First-principles data

bare monoclinic ZrO2(001), C atom (in C2H5S; bonded to 2 H, C and S) of reacted EtSH (split into C2H5S (on Zr) and H (on O)), coverage 0.93 per nm² / r2SCAN ΔSCF on r2SCAN+rVV10 geometries (remark: its lab check passed, but had no case like this; the surface is metastable, as it has a lower form; other products may be lower) / core-level C 1s binding energy (from the vacuum level of the adsorbate-free surface, calibrated to one measured line) 290.30 eV
bare Pt(111), ordered monolayer of the phosphonic acid C4H11O3P (R-PO(OH)2 → RPO3* + H2, R = butyl), 4.28 molecules per nm², 2 per cell / BEEF-vdW on rev-vdW-DF2 geometries (remark: this kind of calculation missed its lab check; such changes were mostly too negative) / change in work function on coating -1.37 eV
amorphous phase of In-Ga-Zn-O with 3:2:1 cation stoichiometry, O atom (bonded to 4 In at 2.09 to 2.36 Å), defect-free, melt-quenched sample 5 / HSE06 on r2SCAN geometries (remark: such values missed their lab check; a learned potential made the glass) / quadrupole coupling C_Q of ¹⁷O 1.49 MHz
bixbyite-structure Y2O3(111) after fluorination, 9.3 F·nm⁻², etch step *YF3 + *O + HF(g) + HF(g) → *YF3-F + *O-H + HF(g) (HF splitting its H-F bond over YF3 and O, with a second HF as the proton's relay), lateral cell size: 1.94 nm² / r2SCAN+rVV10 (remark: not checked against measurements; an adsorbed atom ends beneath the surface; the surface has many forms, and lower ones may exist) / reaction energy (from the separated reactants to the separated products, at the best site found) -0.74 eV
reaction RhO(MeCp)* → RhO* + (MeCp)* on Rh(100) / r2SCAN+rVV10//rev-vdW-DF2 (remark: this method puts whole depositions too far uphill; a bond is so stretched that an adsorbate may be little more than its pieces) / reaction energy (each species adsorbed separately) -0.34 eV
cubic diindium trioxide, iridium at the indium position (Ir_In), charge +1, spin 1/2, on the In site with 6 O at a mean 2.18 Å, about Ci symmetry, nucleus: In with 6 O at 2.11 to 2.29 Å, 3.35 Å from the atom with the most spin, mean of 2 alike / r2SCAN on HSE06 geometries / net spin on the atom (in its Voronoi cell) 0.012 electrons
cubic gallium monophosphide, cadmium-vacancy pair (Cd_Ga–v_Ga), lowest-energy configuration for each charge state / HSE06 hybrid DFT (remark: the pair may not be bound; not checked against measurements) / lowest principal value of the elastic dipole (positive if it expands the crystal) (charge -4, Fermi level at the valence band top) -1.8 eV / middle principal value of the elastic dipole (positive if it expands the crystal) (charge -4, Fermi level at the valence band top) -1.0 eV / highest principal value of the elastic dipole (positive if it expands the crystal) (charge -4, Fermi level at the valence band top) -0.2 eV
amorphous In-Zn-O with In:Zn = 2:1, O atom (of a hydroxyl; neighbours In at 2.16 Å (which has 6 O), In at 2.17 Å (5 O), In at 2.33 Å (5 O); H at 0.990 Å; 0.99 Å from the defect) at interstitial H (charge +1; as a hydroxyl; nearest metals In at 2.6 Å, In at 2.6 Å, In at 2.7 Å, Zn at 2.8 Å and Zn at 2.9 Å) / r2SCAN with half a core hole (remark: such values missed their lab check; a learned potential made the glass) / shift of the onset of the O K-edge absorption (relative to the same atom without the defect) 2.26 eV / shift of the centroid of the O K-edge absorption (relative to the same atom without the defect) 1.48 eV
amorphous phase of In-Ga-Zn-O with 1:3:6 cation stoichiometry, Zn atom (neighbours O at 1.92, 2.00 and 2.45 Å; H at 1.61 Å; nearest metal Zn at 2.75 Å; 1.61 Å from the defect) at an O vacancy with one H 2.5 Å away (charge -1; as H on metal; the missing O was bonded to 1 Ga and 2 Zn; the metals nearest to the vacant site are Zn at 1.3 Å, Ga at 1.7 Å, Ga at 2.8 Å, Zn at 2.9 Å and Zn at 3.4 Å) / LAK ΔSCF on r2SCAN geometries (remark: not checked against measurements; a learned potential made the glass; metals trap two of the electrons, and in HSE06 such forms are almost never as stable as charge +1; without the cell's charged background, about 0.2 eV higher per unit of positive charge) / core-level Zn 2p binding-energy shift (relative to its element's mean in the defect-free film) 0.41 eV
zinc blende ZnSe, nitrogen-vacancy pair (N_Se–v_Se), net charge -1 e / r2SCAN meta-GGA / Bader charge of Zn (one atom 4.2 Å from the defect's centre) 0.80 e / Bader charge of Se (mean over 2 atoms 4.3 Å from the defect's centre) -0.81 e / Bader charge of Se (mean over 2 atoms 4.4 Å from the defect's centre) -0.82 e / Bader charge of Se (mean over 4 atoms 5.1 Å from the defect's centre) -0.81 e
bare GaN (10-10) substrate, O atom (bonded to 2 O) of intact adsorbed O3, adsorption density 1.01 nm⁻² / r2SCAN+rVV10 (remark: at best metastable, as a reacted form is lower) / shortest bond length O-O 1.42 Å / longest bond length O-O 1.49 Å / height above the adsorbate-free surface's top heavy atom 2.1 Å
the reaction N2H4* → NH2NH* + H* on Ir(211) precovered with 1.6 acac per nm², 1.82 nm² cell, acac: acetylacetonate / harmonic transition-state theory on r2SCAN+rVV10//rev-vdW-DF2 (remark: the same calculation in rev-vdW-DF2 missed its lab check on clean surfaces' barriers; the layer rearranges into a higher form than its reference, and a lower one may exist; the layer has a lower arrangement that the search missed; the layer rearranges into a lower form than its reference; the search may have missed a lower arrangement of the layer) / log10 of the forward rate constant in s⁻¹ (200 °C) 7.2 / log10 of the forward rate constant in s⁻¹ (300 °C) 8.3 / log10 of the forward rate constant in s⁻¹ (400 °C) 9.0 / log10 of the backward rate constant in s⁻¹ (300 °C, per site at unit coverages) 3.5
reaction Ru(chd)(CO)* → Ru(chd)* + CO* on Ru(0001), chd: 1,3-cyclohexadiene / harmonic transition-state theory on r2SCAN+rVV10//rev-vdW-DF2 (remark: the same calculation in rev-vdW-DF2 missed its lab check on barriers; an adsorbate's ring lies on the surface, and has nearly left its metal) / log10 of the forward rate constant in s⁻¹ (200 °C) 6.5 / log10 of the forward rate constant in s⁻¹ (300 °C) 7.8 / log10 of the forward rate constant in s⁻¹ (400 °C) 8.8
HfH(NH2)Cl* dissociation to HfH(NH2)* + Cl* on the HfN(100) surface exposing both Hf and N / harmonic transition-state theory on r2SCAN+rVV10//rev-vdW-DF2 (remark: the same calculation in rev-vdW-DF2 missed its lab check on barriers) / log10 of the forward rate constant in s⁻¹ (200 °C) 4.7 / log10 of the forward rate constant in s⁻¹ (300 °C) 6.1 / log10 of the forward rate constant in s⁻¹ (400 °C) 7.1 / log10 of the backward rate constant in s⁻¹ (300 °C, per site at unit coverages) 8.5
InGaZnO4:Ge (R3m) at a doping concentration of 4.9×10²⁰ cm⁻³ (4% of Zn replaced), Ga and Zn on separate crystal planes, periodically arranged neutral dopants, cell fixed to the undoped r2SCAN one, spin-orbit interaction omitted / TASK on r2SCAN geometries (remark: the same calculation in HSE06 missed its lab check) / Fermi level above the valence band edge 3.645 eV / rise of the absorption edge 0.983 eV / optical effective mass of the electrons 0.397 m_e / unscreened plasma energy 1.85 eV
vacuum-separated HfO2 (011) slab containing 5 cation planes and constructed from the non-centrosymmetric orthorhombic structure (space group Pca2_1), c as the polar axis, unpassivated / r2SCAN+rVV10 (remark: not checked against measurements; includes the effect of the field from its faces' net charge; it may have no barrier to the lower form; only metastable) / energy above the lowest structure found for this film 34 meV per cation
c-elemental silicon, arsenic-platinum pair (As_Si–Pt_Si), lowest-energy configuration for each charge state / HSE06 hybrid DFT / change in formation energy at a hydrostatic volume change of -1.5% (charge +1, Fermi level at the valence band top) 1 meV / change in formation energy at a hydrostatic volume change of +1.5% (charge +1, Fermi level at the valence band top) -1 meV / change in formation energy at -2% biaxial strain in the (001) plane in the most favourable orientation (charge +1, Fermi level at the valence band top) -3 meV / change in formation energy at +2% biaxial strain in the (001) plane in the most favourable orientation (charge +1, Fermi level at the valence band top) 96 meV / change in formation energy at -1% strain under uniaxial stress along [110] in the most favourable orientation (charge +1, Fermi level at the valence band top) 6 meV / change in formation energy at +1% strain under uniaxial stress along [110] in the most favourable orientation (charge +1, Fermi level at the valence band top) -37 meV
amorphous SiO2 with 4.1 F per nm², etch step (*O)3SiF + CF4(g) → (*O)2SiF2 + *OCF3 (CF4 breaking the Si-O back bond), at the Si that starts bonded to F at 1.56, O at 1.61, O at 1.62 and O at 1.64 Å, whose 1.64 Å bond breaks, 1.45 nm² cell / transition-state theory on HSE06-D3(BJ)//r2SCAN+rVV10 with a CCSD(T) cluster correction (remark: r2SCAN+rVV10 missed its lab check on barriers; one patch of a glass that a learned potential made; one site of one small amorphous model; the surface is metastable, as it has a lower form) / log10 of the rate of crossing the barrier in s⁻¹ (from the gas at 1 Torr, per free site, 25 °C) -58.0 / log10 of the rate of crossing the barrier in s⁻¹ (from the gas at 1 Torr, per free site, 250 °C) -32.2 / log10 of the rate of crossing the barrier in s⁻¹ (from the gas at 1 Torr, per free site, 600 °C) -18.3 / log10 of the rate constant of crossing the barrier in s⁻¹ (from the adsorbed state, 25 °C) -51.2 / log10 of the rate constant of crossing the barrier in s⁻¹ (from the adsorbed state, 250 °C) -24.1
B1 magnesium monoxide, technetium at the magnesium position (Tc_Mg), total magnetization (μB): 2 for q = +1, 1 for q = 0 / HSE06 hybrid DFT / mass-weighted displacement ΔQ between the charge states (+1/0) 1.07 amu^½ Å / largest displacement of an atom between the charge states (+1/0) 0.10 Å
the reaction AlH2(hfac)* → AlH(hfac)* + H* on Al/Cu-terminated η2-CuAl(001) (axes b < c < a), hfac: hexafluoroacetylacetonate / RPBE//rev-vdW-DF2 / activation barrier from the adsorbed reactant 0.58 eV / energy of the transition state relative to the gas-phase reactant -1.05 eV
single layer SiGeSe2 of SnS type (upper: Si and Se, lower: Ge and Se), with the off-centring along the diagonal, lattice relaxed independently / r2SCAN meta-GGA (remark: not checked against measurements; the gap closes away from the polar form, so it's sensitive to the k-mesh) / energy relative to the polar form 164.73 meV per 4-atom cell
ZrSiO4 in I41/amd, Y on Zr's site next to Y on Zr's site, charge -1, spin 1/2, about Cs symmetry, nucleus: Y with 8 O at 2.17 to 2.39 Å, part of the defect, 2.34 Å from the atom with the most spin / r2SCAN on HSE06 geometries / net spin on the atom (in its Voronoi cell) -0.005 electrons
vacuum-separated Hf0.5Zr0.5O2 (001) slab containing 6 cation planes and constructed from the antipolar orthorhombic structure (space group Pbca), (hkl) relative to a 10.0 Å × 5.2 Å × 5.1 Å cell, planes alternately Hf and Zr, adsorbate-free, 1 Sr on Hf sites with 1 V_O per 53 Å² cell, dopants in the first cation layer / r2SCAN+rVV10 (remark: not checked against measurements) / solution energy (taking up rock-salt SrO and giving off monoclinic HfO2) -1.314 eV per Sr / change on doping in the vacuum-level step (face near the dopants minus far face) -0.70 eV
gaseous GaMe2(hmds), name: (bis(trimethylsilyl)amido)dimethylgallium / G0W0@ωB97X-D3(BJ)//ωB97X-D3(BJ) (remark: not checked against measurements) / binding energy of occupied level 2 (counted from the highest, with levels of like energy grouped) 9.9 eV / binding energy of occupied level 3 (counted from the highest, with levels of like energy grouped) 10.1 eV / binding energy of occupied level 4 (counted from the highest, with levels of like energy grouped) 10.6 eV / binding energy of occupied level 5 (counted from the highest, with levels of like energy grouped) 11.4 eV / binding energy of occupied level 6 (counted from the highest, with levels of like energy grouped) 11.4 eV / binding energy of occupied level 7 (counted from the highest, with levels of like energy grouped) 11.7 eV